Computed values

KNaZn2F6 [Fm-3m] was studied in PW91 (remark: doubtful), where its hole mass (harmonic mean over directions) equals 1.138 m_e.
Within PBE, ordered CdS0.75Se0.25 [P3m1] (-1.5% biaxial strain in the (0001) plane) is found to have a hole mass (harmonic mean over directions) of 0.312 m_e, an energy relative to the unstrained cell of 3.773 meV/atom and a mean in-plane stress, positive in tension of -1.334 GPa.
Within BLYP, GeSiN2O [Cc] (+1% uniaxial strain along [010]) (remark: doubtful) is found to have a hole mass (harmonic mean over directions) of 2.774 m_e.
RbLiMgF4 [P4/mmm] (at 8 GPa) was studied in LDA, where its hole mass (harmonic mean over directions) equals 2.132 m_e.
Within PBEsol+D3, anti-Ruddlesden–Popper Ba4As2O (+2.4% biaxial strain in the (100) plane) is found to have a hole mass (harmonic mean over directions) of 0.275 m_e, an energy relative to the unstrained cell of 11.04 meV/atom and a mean in-plane stress, positive in tension of 2.216 GPa.
Within PBE, Pb3Zr2O7 [I4/mmm] (at 12 GPa) is found to have a hole mass (harmonic mean over directions) of 0.472 m_e.
Within PBE, CdZnS2 [P3m1] is found to have a hole mass (harmonic mean over directions) of 0.392 m_e.
HfSn3O8 [P2] (on the lattice of HfTi3O8) was studied in PBEsol (remark: doubtful), where its hole mass (harmonic mean over directions) equals 2.442 m_e.
Within r²SCAN, Zn6Te5S [P31m] is found to have a hole mass (harmonic mean over directions) of 0.293 m_e.
CdAlGaS4 [I-4] was studied in rev-vdW-DF2, where its hole mass (harmonic mean over directions) equals 0.498 m_e.
Within LDA, cubic boron nitride is found to have a hole mass (harmonic mean over directions) of 0.523 m_e.
6R-plumbous iodide [R-3m] was studied in PBE, where its hole mass (harmonic mean over directions) equals 0.822 m_e.